formula & case & theory & remark & segregation energy from an interstitial site in bulk RhAl (negative if bound) (most stable site) [eV] \\
\hline
interstitial B at the Σ5 (310)[001] symmetric tilt grain boundary in CsCl-type RhAl & one solute atom per 0.84 nm² & r2SCAN & not checked against measurements & -4.68 \\
interstitial B at the RhAl(110)/O-terminated α-quartz SiO2(0001) interface & one impurity atom per 1.25 nm², near-coincidence match of 10:6 surface cells, in-plane rotation 0°, misfit accommodated by straining SiO2 0.9% and -1.1% & RPBE & not checked against measurements; an idealized interface, with no sites tried inside the SiO2; the partner has distorted; a lower structure may exist & -4.37 \\